When orthorhombic CdAlNO [Pmc21, no. 26] is calculated with PBEsol, the speed of sound (shear waves, polycrystal) is 3.066 km s⁻¹ and the θD^el is 439.4 K. When Ag2CuSiSSe3 [Cm] (on the lattice of Ag2CdSiSSe3) is calculated with PBEsol, the calculated E_gap is 0.00 eV. When tetragonal Ga4Sn2TeS [I-4, no. 82] is calculated with MN15, the calculated Eg^dir is 1.742 eV. When Rb3K2I5 [Immm] is calculated with PBEsol, the ⟨ε∞⟩ is 3.055 and the orientationally averaged refractive index in the long-wavelength limit is 1.748. When hexagonal ZrNi2Al [P63/mmc, no. 194] is calculated with LDA, the heat of formation is -0.67 eV atom⁻¹. We ran PBEsol on orthorhombic CsKPdCl4 [Pmmm, no. 47] (under biaxial strain of -1.5% in the (001) plane) and found that its volume per atom is 31.6 Å3/atom. We ran PBEsol on cubic La5AgS8 [F-43m, no. 216] (remark: without LO-TO splitting) and found that its ω_max(Γ) is 314 1/cm. We ran rev-vdW-DF2 on orthorhombic V5Ni [Cmmm, no. 65] (3 GPa) and found that its electronic DOS in a window of about ±0.2 eV centered on the Fermi energy is 1.229 states/eV per atom. When monoclinic Zr6Al2GaC3 [C2/m, no. 12] (under biaxial strain of -3% in the (001) plane) is calculated with PET-OMAD-S (machine-learned potential), the volume per atom is 16.0 Å3/atom. When rhombohedral CsAcTeSe [R3m, no. 160] (uniaxially strained by +1% along [11-20]) is calculated with PBEsol, the static εr is 12.1. We ran r2SCAN on hexagonal Ni4ZnAs3 [P-6m2, no. 187] and found that its density is 7.828 g/cc, its mean nearest-neighbour distance is 2.381 Å, its lattice parameter a is 3.607 Å, its cell parameter along the c axis is 9.882 Å and its average Zn-site bond length (6 nearest neighbors) is 2.449 Å. We ran PBEsol on monoclinic MoNb2N3 [Cm, no. 8] and found that its polycrystalline P-wave velocity is 8.635 km s⁻¹, its speed of sound (shear waves, polycrystal) is 5.035 km s⁻¹ and its θD^el is 762.0 K. When tetragonal AuAgIn4 [P4/mmm, no. 123] is calculated with HSEsol, the lowest optical phonon frequency at Γ (imaginary shown as negative) is 55.77 1/cm. When hexagonal palladium silicide is calculated with PBEsol, the lowest optical phonon frequency at Γ (imaginary shown as negative) is 49.03 1/cm. When triclinic In2PbI3Cl3 [P1, no. 1] is calculated with LDA (remark: doubtful: it includes the strain energy of another functional's geometry), the heat of formation is -0.98 eV atom⁻¹. We ran LDA on trigonal Y2CN2O2 [P-3m1, no. 164] (shear strain of +6.75% between the [11-20] and [1-100] directions) and found that its elastic strain energy is 9.856 meV/atom and its tangential stress is 3.515 GPa.